Calculated properties

Sr2CaI6, neutral I vacancy (next to 3 Sr) in a sheet, 45-atom cell by PBEsol -> net magnetic moment of the simulation cell (spin only) 1 μB, max. atomic spin moment ms 0.072 μB